| compound | space group | case | functional | result |
|---|---|---|---|---|
| Tl$_{2}$ZrCl$_{4}$IBr | Cm | - | DFT-r2SCAN | mean atomic volume 32.2 Å3/atom |
| Ga$_{3}$Al$_{2}$P$_{2}$Sb$_{3}$ | R3m | +4.5% shear strain between [11-20] and [1-100] | mBEEF | theoretical minimum direct energy gap 0.343 eV |
| SiO$_{2}$ | P$\bar{3}$m1 | - | rev-vdW-DF2 | lowest zone-centre optic mode frequency (negative when imaginary) 543.5 1/cm |
| Sc$_{3}$NiGa$_{3}$Ge$_{2}$ | P$\bar{6}$2m | - | DFT (LDA) | formation energy per atom -0.77 eV atom⁻¹ |
| Y$_{3}$HfZn$_{4}$ | P4/mmm | - | MACE-MPA-0 (machine-learned potential) | Voigt–Reuss–Hill shear modulus 28.10 GPa; E$_{VRH}$ 72.51 GPa; elastic stiffness coefficient c$_{11}$ 73.67 GPa; elastic stiffness coefficient c$_{12}$ 46.77 GPa; elastic stiffness coefficient c$_{13}$ 49.37 GPa; elastic stiffness coefficient c$_{33}$ 81.10 GPa |
| YSc$_{2}$InN$_{4}$ | Pmmm | +1.5% biaxial strain in the (010) plane | sX-LDA | theoretical minimum direct energy gap 1.490 eV |
| Cs$_{2}$AlH$_{5}$ | P4/mmm | - | DFT-PBEsol | compression modulus 20 GPa |
| HgInF$_{5}$ | Cmcm | - | DFT-HSE06 | formation energy per atom -2.11 eV atom⁻¹ |
| Zr$_{4}$InC$_{2}$Se | P$\bar{6}$m2 | - | DFT-PBEsol | mean atomic volume 17.0 Å3/atom |
| Ag2ZnSiS3Se | Cm | - | DFT-HSE06 | theoretical E$_{g}$ 1.99 eV |
| Cd6S5Se | P31m | - | PET-OMat-S (machine-learned potential) | Voigt–Reuss–Hill shear modulus 16.80 GPa; E$_{VRH}$ 45.45 GPa; elastic stiffness coefficient c$_{11}$ 74.77 GPa; elastic stiffness coefficient c$_{12}$ 42.83 GPa; elastic stiffness coefficient c$_{13}$ 35.88 GPa; elastic stiffness coefficient c$_{33}$ 83.17 GPa |
| Hf$_{2}$Sn | I4/mmm | on the lattice of Ti2Sn | DFT-r2SCAN | density of states N(E) averaged over approximately E$_{F}$ ± 0.2 eV 0.397 states/eV per atom; average band velocity magnitude at E$_{F}$ 3.750 10⁵ m/s; direction-averaged Drude plasma frequency 3.057 eV; Drude plasma frequency for light polarized in the basal plane 2.723 eV; intraband plasma frequency ω$_{p}$ (E ∥ c) 3.635 eV; (ρλ)_avg over directions 26.60 10⁻¹⁶ Ω m² |